Simulation summary

With r²SCAN, we obtain for ScMnGe2 [Pbam] a largest atomic moment of 3.23 μB, a magnetisation of 0.00 T, a size of the spin polarisation at Fermi level of 0.00 % and a lead of parallel spins over the best other order of -32 meV per magnetic atom.
With diffusion Monte Carlo on cohesion (with LDA's fixed nodes, against r2SCAN), we obtain for B1 SrS a correction by diffusion Monte Carlo to the cohesive energy of -0.06 eV per atom.
Calculations on In$_2$AlN$_3$ [Cmc2$_1$] with r²SCAN yield a density of 6.08 g/cm³, an energy above competing phases of 12 meV/atom and a cohesive energy of 4.39 eV/atom.
With r²SCAN, we obtain for Zr$_3$P [Cmcm] a volume of 20.0 Å³/atom.